First-principles data

Compound	Space group	Case	Functional	Remark	Result
thermal ALD of TiSi on Si-terminated TiSi(210) (axes b < c < a) from TiCl4, then SiH4, then H2	-	doses: 10 Pa for 2 s then 100 Pa for 10 s then 100 Pa for 10 s, with 5 s purges	a mean-field microkinetic model on r2SCAN+rVV10//rev-vdW-DF2 (worse than guessing on published processes)	this model missed its lab check; some by-products' volatility is assumed; no growth of TiSi; that may be false, as this functional puts deposition too far uphill; the outcome rests on a by-product's vapour pressure, which is very unsure	net growth per cycle (GPC) of Si at 200 °C 0.00 atoms/nm²; net growth per cycle (GPC) of Ti at 200 °C 0.00 atoms/nm²
(31-44) twin boundary in WC-type WC	-	-	PBEsol + Landauer transport	the same calculation in r2SCAN missed its lab check on pure metals' clean boundaries	resistance–area product (RA) 5.38 fΩ m²; mean electron reflectivity 61.9 %; Landauer–Büttiker conductance per unit area 0.1150 ×10¹⁵ S/m²
amorphous SiO2 with 4.1 F per nm²	-	etch step (*O)SiF3 + CF4(g) → *OCF3 + SiF4(g) (CF4 breaking the last Si-O back bond; once the site has reacted with 1 HF), at the Si that starts bonded to F at 1.56, F at 1.57, F at 1.57 and O at 1.61 Å, whose 1.61 Å bond breaks, 1.45 nm² cell	r2SCAN+rVV10	one patch of a glass that a learned potential made; one site of one small amorphous model; the surface is metastable, as it has a lower form; charges from the smooth valence density	q_Bader(reacting O) at the TS -1.58 e; q_Bader(reacting Si) at the TS 3.30 e; q_Bader(reacting C) at the TS 2.66 e; q_Bader(reacting F) at the TS -0.83 e
gaseous Fe(PF3)3	-	name: tris(trifluorophosphine)iron	ωB97X-D3(BJ)	-	distance from the iron centre to a ligand phosphorus atom 2.115 angstrom; ∠P–Fe–P 99 °
RhAl	#221	decohesion between adjacent (100) planes, fracture surfaces ending in Al and Rh layers respectively, originally 1.49 Å apart	DFT-r2SCAN	r2SCAN probably overstates the clean faces' magnetism	rigid-body separation energy E_sep at a crack opening of 1.05 Å 3.001 J/m2; rigid-body separation energy E_sep at a crack opening of 1.4 Å 3.957 J/m2; rigid-body separation energy E_sep at a crack opening of 1.9 Å 4.928 J/m2; rigid-body separation energy E_sep at a crack opening of 2.6 Å 5.729 J/m2; rigid-body separation energy E_sep at a crack opening of 3.6 Å 6.191 J/m2; unrelaxed W_sep at large separation 6.343 J/m2
gas-phase dissociative ionization e⁻ + Si(vinyl)Cl → SiCl⁺ + C2H3 + 2 e⁻	-	-	PBE0-D3(BJ)//ωB97X-D3(BJ)	not checked against measurements	thermodynamic threshold (T = 0 K) 10.95 eV
polar orthorhombic (Pca21) Hf0.5Zr0.5O2 with La on 6.25% of the cation sites and Ta on 6.25% of the cation sites	-	stress-free, one quasi-random Hf14Zr14La2Ta2O64 cell, uniform polarization reversal through the tetragonal structure	DFT-r2SCAN	not checked against measurements	polarization switching barrier 38.2 meV per formula unit; ΔE between final and initial polarization states, E_final − E_initial, with dopants kept on their original sites -6.8 meV per formula unit; spontaneous polarisation along c, taken as half the switched charge 49.3 μC/cm2
amorphous In-Ga oxide (In:Ga = 1:2)	-	O atom (bonded to 3 Ga; 3.38 Å from the defect) at interstitial H (charge +1; as a hydroxyl; nearest metals Ga at 2.3 Å, In at 2.5 Å, Ga at 2.7 Å, Ga at 2.8 Å and In at 3.1 Å)	DFT-r2SCAN	not checked against measurements; a learned potential made the glass; without the cell's charged background, about 0.2 eV higher per unit of positive charge; with the core hole its sign may differ	initial-state O 1s core-level binding energy shift relative to the O average in the defect-free film -0.03 eV; O 1s binding energy shift without final-state effects, relative to the same atom in the absence of the defect 0.03 eV
single Ir atom on free-standing 1H-MoS2 monolayer with a double O_S substitution at one S column	-	at the first-order saddle point of the penetration path	r2SCAN+rVV10	-	nearest-neighbour Ir–Mo distance 2.31 angstrom; E_def of the sheet 7.21 eV
H-covered 4H-SiC(0001) with bilayer steps	-	reaction H* + H* → H2(g) (recombinative desorption) at an atom of a step's edge and a top atom bonded to it (C-H and Si-H), 2.62 nm² cell	transition-state theory on ωB97M-V//r2SCAN+rVV10	r2SCAN+rVV10 missed its lab check on barriers	lg(k/s⁻¹) at 1100 °C 0.5; lg(k/s⁻¹) at 1350 °C 2.6; lg(k/s⁻¹) at 1600 °C 4.1
InP(110) slab with 2.0 HCl per nm² adsorbed on its originally bare surface	-	A = 1.47 nm² per surface cell	HSE06//r2SCAN+rVV10	r2SCAN+rVV10 missed its lab check on level shifts	ΔE_vac vs. the unmodified surface (referenced to the potential deep in the slab) 0.78 eV
In-Ga-Zn oxide (amorphous, 1:3:2 metal atomic ratio)	-	O atom (bonded to 3 Ga at 1.86 to 1.93 Å), pristine, quenched model 4	r2SCAN with semicore states	such values missed their lab check; a learned potential made the glass	¹⁷O C_Q 5.91 MHz
amorphous TiO2 surface with an OH density of 4.1 nm⁻²	-	reaction Hf(NO3)4 → Hf(NO3)3* + NO3*, in-plane cell area 1.46 nm², pressure of the gas 10 Pa	transition-state theory on HSE06-D3(BJ)//r2SCAN+rVV10	r2SCAN+rVV10 missed its lab check on sticking probabilities; a lower path may exist; one patch of a glass that a learned potential made	decadic logarithm of the rate coefficient in s⁻¹ for reaction out of the adsorbed state at 250 °C 4.7
Hf_Rh defect 2.2 Å below the Rh(111) surface	-	-	rev-vdW-DF2	-	vertical offset of Hf above the highest atoms of the clean substrate -2.06 angstrom; shift of Hf from its lattice site 0.09 angstrom; shortest d(Hf–Rh) 2.67 angstrom; Bader effective charge of Hf 1.60 e; maximum relaxation distance of any host atom 0.10 angstrom
gas-phase reaction TiCl3(acac) → TiCl3 + acac	-	acac: acetylacetonato	a collision-limit estimate on r2SCAN-D4//PBE0-D3(BJ)	not checked against measurements	log₁₀ of the upper-bound high-pressure-limit rate coefficient in s⁻¹ at 200 °C -22.7; log₁₀ of the upper-bound high-pressure-limit rate coefficient in s⁻¹ at 300 °C -15.2; log₁₀ of the upper-bound high-pressure-limit rate coefficient in s⁻¹ at 400 °C -9.9
LaRuSi3	#107	r2SCAN-relaxed structure	HSE06 + Boltzmann transport with a constant mean free path	not checked against measurements	three-axis-averaged transverse orbital Δρ/ρ(0) at Bℓ = 100 T nm (ℓ the mean free path) 0.51 %; three-axis-averaged transverse orbital Δρ/ρ(0) at Bℓ = 1000 T nm (ℓ the mean free path) 22 %; orbital Δρ_∥/ρ_0 averaged over three axes at Bℓ = 100 T·nm 0.15 %; orbital Δρ_∥/ρ_0 averaged over three axes at Bℓ = 1000 T·nm 5.5 %
BF3 adsorbed on bare Ta(110)	-	coverage 0.81 per nm², intact	r2SCAN+rVV10	-	q_ads (Bader, net) -1.10 e; ΔΦ -0.08 eV
N-doped SiGe (F-43m, 8.7×10²⁰ cm⁻³, 3.7% of Ge sites substituted)	-	ordered alloy, neutral dopants in a periodic supercell, undoped r2SCAN lattice parameters, 3m site symmetry	DFT-r2SCAN	not checked against measurements; another form is close in energy, and other methods may prefer it	average relative change in lattice parameter for an unconstrained cell -0.528 %; dopant lattice expansion coefficient β = (Δa/a)/N -6.08 Å^3; calculated energy gap change attributable purely to doping-induced lattice strain -0.024 eV
clean Mo(110) surface	-	reaction MoOCl4 → MoOCl3* + Cl* at a full inhibitor layer of butanal (bound by butanal → C4H7O* + ½ H2; 5.9 per nm²), in-plane cell area 1.54 nm², pressure of the gas 10 Pa	transition-state theory on optB88-vdW//r2SCAN+rVV10	not checked against measurements; an unconfirmed saddle; each molecule is taken to wait as the bound ion; the adsorbed precursor is ionized, so this holds only at about one per cell; the inhibitors move aside, over an unknown barrier; the product can fall back, so it assumes a further step that takes 1 s; with estimated vibrations	log10 of the net rate per site in s⁻¹ at 250 °C, for this reaction in the absence of competing ones -10.4; log10 of the net rate per site in s⁻¹ at 400 °C, for this reaction in the absence of competing ones -8.4; log10 of the net rate per site in s⁻¹ at 550 °C, for this reaction in the absence of competing ones -8.7
Al3Ta	#139	V_Al-V_Ta divacancy, D0₂₂ phase	DFT-PBEsol	the same calculation in r2SCAN missed its lab check on diffusion in compounds	effective defect formation energy in the stoichiometric compound at 300 °C 2.79 eV
coincidence interface of Cu(111) with N-terminated wurtzite AlN(000-1)	-	near-coincidence 13:9 cell, rotated through 13.9°, AlN layer under -2.2% and -2.2% in-plane strain	RPBE	the same calculation in r2SCAN missed its lab check; an idealized interface; the clean interface may be only metastable	W_ad 2.43 J/m2; work of separation along the original interface plane, each face keeping its interfacial atoms 3.01 J/m2
the gas-phase dissociation Si(allyl)(OMe)3⁺ (rearranged) → Si(OMe)3⁺ + allyl	-	-	ωB97M-V//ωB97X-D3(BJ)	not checked against measurements	energy of dissociation at 0 K 1.22 eV
a 4-atom Ir cluster on hydroxylated α-Al2O3(0001), with 15.3 bridging OH per nm²	-	unreacted with the surface	r2SCAN+rVV10	this method missed its lab check; the flat form isn't level	energy of the heaped or upright form less the flat-lying form -0.67 eV
3C-SiC (F-43m) containing 1.5×10²¹ cm⁻³ of substitutional B_C (3.12% of the C sublattice)	-	periodic dopants in charge state q = 0, undoped lattice parameters from r2SCAN, w/o SOC	HSE06 on r2SCAN geometries	not checked against measurements; its carriers are neither clearly free nor bound; the valence band edge is ill-defined	doping-induced energy shift of the lowest VBM sublevel, minority spin -0.433 eV; spectral weight of the lowest VBM-derived level (minority spin) 32 %; shift of the second-lowest minority-spin VBM-derived level upon doping 0.471 eV; share of the valence-band-edge spectral weight in its second-lowest split component (minority spin) 67 %
Mg-for-Al substitution at the (10-10) 180° domain wall of wurtzite-structure AlN	-	IDB* in the zigzag orientation, -2% equibiaxial strain transverse to the polarization, -1 charge state, 92 Å² of boundary per defect, propagation restricted to a planar wall	LDA on r2SCAN+rVV10 geometries	not checked against measurements; uncorrected for its images' field, which can attract the wall	energy barrier for the domain wall to step through the defect in the easier direction 3.605 eV; energy barrier for the domain wall to step through the defect in the harder direction 3.804 eV; E_a for domain-wall motion past the defect (overall, easy direction) 3.820 eV; largest overall uphill energy for the domain wall to get past the defect, harder of the two directions 3.828 eV
Ru	#194	Os replacing Ru at the peak of the γ-surface path for a 1/3[-12-10] displacement on (10-10)	DFT-r2SCAN	-	Bader charge of Os at the site nearest the fault plane -0.14 e; distance between osmium and its closest atom, for Os on the site nearest the fault plane 2.573 angstrom; QTAIM charge of Os at a site remote from the fault -0.12 e; nearest-neighbor distance of Os far from the fault 2.64 angstrom; relaxation volume at a bulk-like site far from the fault plane 0.5 Å^3
cubic BAs	F-43m	vacancy on B's site, charge -3	DFT-HSE06	from a small supercell, whose images affect the defect strongly; a lower structure may have been missed; this charge state may not be the stable one	distance from the vacancy site to its 4 nearest As neighbors 1.96 angstrom
gas-phase electron–GaOI collision process yielding the GaO⁺ fragment ion, a neutral I atom and 2 free electrons	-	-	CCSD(T)//ωB97X-D3(BJ)	not checked against measurements	thermodynamic threshold (T = 0 K) 12.61 eV
Mo_6 cluster on monolayer WS2	-	minimum-energy configuration found, non-reacted with the surface	DFT-PBEsol	the same calculation in r2SCAN+rVV10 missed its lab check; rests on an intact structure that is metastable against reacting with the surface	dissociation energy for loss of one atom as an isolated adatom 4.42 eV
Si	-	substitutional boron impurity neighboring a substitutional zinc impurity (BSi–ZnSi), charge -1, C3v symmetry, local vibrational mode: the only one, 2-fold degenerate	RPBE at r2SCAN's lattice	-	harmonic frequency calculated in the 64-atom host supercell with one k-point 673 cm-1
clean W(110) surface	-	C atom (bonded to H, 2 C and Ru; one of 5 alike) of intact adsorbed RuCp2, coverage = 0.88/nm2	RPBE ΔSCF on r2SCAN+rVV10 geometries	not checked against measurements; partly dissociated, with a bond stretched by over 18%	E_B(C 1s) + Φ(adsorbate-free surface) − E_B(C 1s, C bonded to H, 2 C and Ru in RuCp2 gas) -0.83 eV
amorphous In-Ga-Zn oxide (In:Ga:Zn = 2:1:1)	-	O atom (bonded to 2 In and 1 Ga; 2.99 Å from the defect) at an O vacancy (charge +2; the missing O was bonded to 3 In and 1 Zn; nearest metals In at 2.1 Å, In at 2.4 Å, Zn at 2.5 Å, In at 2.8 Å and Zn at 3.1 Å)	LAK on r2SCAN geometries	such values missed their lab check; a learned potential made the glass; includes a lasting rearrangement of the glass	¹⁷O C_Q 4.41 MHz